Calculated properties

Compound	Space group	System	Functional	Remark	Result
Sc3Ru2PdIn3	P-62m	(10-10) slab, 13.2-Å-thick slab	r²SCAN+SOC	doubtful: it includes the strain energy of another functional's geometry	surface energy γ 1.43 J/m^2
TiCo2B4	Immm	-	r2SCAN meta-GGA	-	electronic DOS in a window of about ±0.4 eV centered on the Fermi energy 0.443 states/eV per atom
FePtPdNi	I-4m2	(100) slab, 7.6-Å-thick slab	BEEF-vdW	-	magnetization M 1.15 μB/atom
Mg4Ag3Sn	R-3m	Ag(Mg)⁰ (next to 7 Ag, 6 Mg and 1 Sn), pure-element reservoirs, 32-atom supercell	DFT-LDA	doubtful: it includes the strain energy of another functional's geometry	E_form 0.44 eV
WMo2S5Te	Cm	2D sheet, 2 layers thick	r²SCAN+D3(BJ)	-	directionally averaged hole effective mass (harmonic mean) 1.564 m0
VMoMnFeAl	R3m	(11-20) slab, 4.1-Å-thick slab	DFT-LDA	-	electronic DOS in a window of about ±0.2 eV centered on the Fermi energy 1.221 states/eV per atom
Cu2Ge3O8	C2/m	(100) surface, 14.4 Å film	DFT (PBEsol)	not the ground state	magnetization M 0.15 μB/atom
WCl2Br2	Immm	v(Br)⁰ (site 1 of 2), supercell of 30 atoms	SCAN+rVV10	doubtful	calculated largest spacing between adjacent energy levels near the Fermi level 0.763 eV
Ni2AuAgSn4	C2/m	(010) surface, 4.1 Å film	r²SCAN+rVV10	doubtful	electronic DOS in a window of about ±0.2 eV centered on the Fermi energy 0.517 states/eV per atom
Ca4ZrPd5	P4/mmm	(110) slab, 9.7-Å-thick slab	rev-vdW-DF2	doubtful: it includes the strain energy of another functional's geometry	surface energy γ 0.99 J/m^2
Y2PtGa8	P4/mmm	-	DFT-LDA	-	electronic DOS in a window of about ±0.4 eV centered on the Fermi energy 0.354 states/eV per atom
gray antimony (Sb)	-	-	HSE12s	-	electronic DOS in a window of about ±0.4 eV centered on the Fermi energy 0.133 states/eV per atom
Rh3Pt7	C2/m	(100) surface, 20.6 Å film	r²SCAN+SOC	doubtful: it includes the strain energy of another functional's geometry	surface energy γ 2.27 J/m^2
cuprous telluride	C2/m	v(Cu)⁰ (9-fold site), supercell of 24 atoms, under tellurium-rich conditions	r²SCAN+D3(BJ)+SOC	doubtful: it includes the strain energy of another functional's geometry	E_form 0.18 eV
W3GaAl3Ge2	C2	(001) surface, 20.0 Å film	r2SCAN meta-GGA	-	surface energy γ 2.06 J/m^2
NiPtBi2	P-3m1	(11-20) surface, 6.4 Å film	r2SCAN meta-GGA	-	mean nearest-neighbour distance 2.667 Å; slab thickness between the outermost nuclei 4.324 Å; closest atom–atom distance 2.607 Å
germanium monosulfide	-	2D sheet	optPBE-vdW	doubtful	ionization potential 6.69 eV
VTaCSe2	-	Br(Se) (next to 3 Ta) in a sheet, 25% Br substitution	WC	-	electronic DOS in a window of about ±0.4 eV centered on the Fermi energy 0.375 states/eV per atom
W2Mo2SeTe7	Cm	-	rev-vdW-DF2	-	volume 25.1 A^3/atom
La3Au4Sn2	C2/m	-	PET-OMat-S (machine-learned potential)	-	heat of formation -0.85 eV/atom
VCu2	P6/mmm	(10-10) slab, 10.7-Å-thick slab	DFT-LDA	doubtful: it includes the strain energy of another functional's geometry	surface energy γ 2.80 J/m^2
Zr4AsN3	Pm-3m	-	PET-OMAD-S (machine-learned potential)	-	B0 189 GPa
indium monotelluride-I	-	Nb(In) (10-fold site), 1/16 substitution	AM05	doubtful: it includes the strain energy of another functional's geometry	substitutional energy 2.29 eV
Pt3Sn	P63/mmc	(0001) slab, 9.2-Å-thick slab	TASK	-	electronic DOS in a window of about ±0.2 eV centered on the Fermi energy 0.596 states/eV per atom